First-principles data

melt-quenched amorphous Ta–O (28.6 at.% Ta and 71.4 at.% O), Se at the O position (Se$_{\mathrm{O}}$), avg. over sites
functional: hybrid DFT (HSE06)
remark: this method failed its lab check; a learned potential made the glass
effective correlation energy U (charge +1): -0.88 eV
effective correlation energy U (charge 0): 2.29 eV

melt-quenched amorphous Zn$_{0.78}$Zr$_{0.13}$Ge$_{0.09}$O$_{1.22}$
functional: r²SCAN with HSE06's shift
remark: a learned potential made the glass
refractive index at 633 nm: 2.027